Calculated properties

We ran LDA on a (100)-oriented surface of TiSi (#65) (10.9 Å film) (remark: doubtful: it includes the strain energy of another functional's geometry) and found that its surface energy is 2.01 J/m².
We ran r²SCAN on the point defect $\mathrm{Se_{P}}$ (site 1 of 4) in In$_{6}$P$_{4}$AsSb (#8) (25% Se) and found that its lattice constant a is 22.65 Å, its lattice constant b is 4.355 Å, its lattice constant c is 7.511 Å, its mean distance from the doped site to its 4 nearest neighbours is 2.758 Å and its change in volume per atom is 5.033 %.
We ran PBEsol on a (0001)-oriented surface of hexagonal close-packed Pd (4.6 Å film) and found that its density of states within about 0.2 eV of the Fermi level is 2.236 states/eV per atom.
We ran PBEsol on a (100)-oriented surface of Mg$_{3}$SSe$_{2}$ (#119) (6.2 Å film) and found that its ionization potential is 5.89 eV.
We ran PBEsol on the (010) surface of GeSi5 (Imm2) (11.6 Å film, hydrogen-capped) and found that its calculated band gap is 0.83 eV.
We ran PBEsol on AgCuAl$_{2}$ (#47) and found that its lattice constant a is 2.786 Å, its lattice constant b is 3.011 Å and its lattice constant c is 6.962 Å.
We ran PBE+D3 on a 2D form of MgSbSe$_{3}$ (#148) (3 layers) and found that its ionization potential is 5.88 eV.
When a (0001)-oriented surface of MnFe$_{2}$ (#164) (9.7 Å film) is calculated with SevenNet-l3i5 (machine-learned potential), the surface energy is 2.15 J/m².